| compound | case | theory | remark | piezoelectric modulus d<sub>33</sub> [pm/V] | piezoelectric modulus d<sub>31</sub> [pm/V] | piezoelectric modulus d<sub>15</sub> [pm/V] | clamped-film piezoelectric coefficient d33,f along c [pm/V] |
|---|---|---|---|---|---|---|---|
| wurtzite Al0.83Sc0.17N with Gd on 4.17% of the cation sites | stress-free, one quasi-random Al38Sc8Gd2N48 cell, single domain | LDA | the same calculation in r2SCAN+rVV10 missed its lab check | 13.4 | -5.3 | -3.6 | 8.10 |
| wurtzite AlN with Ca on 16.7% of the cation sites and Hf on 16.7% of the cation sites | stress-free, one quasi-random Al32Ca8Hf8N48 cell, single domain | LDA | the same calculation in r2SCAN+rVV10 missed its lab check | 17.6 | -7.1 | -4.3 | 9.39 |